Computed values

crystal & symmetry & system & functional & remark & highest Γ-point phonon frequency [cm^-1] \\
\hline
LaAgO2 & R-3m & - & DFT-PBEsol & without LO-TO splitting & 580 \\
GaAlBN3 & P3m1 & at a pressure of 10 GPa & PET-MAD-S 1.6 (machine-learned potential) & without LO-TO splitting & 1152 \\
Y2InN3 & Immm & - & PET-OMAD-S (machine-learned potential) & without LO-TO splitting & 512 \\
silver metasilicate & Cmcm & - & SevenNet-l3i5 (machine-learned potential) & without LO-TO splitting & 1052 \\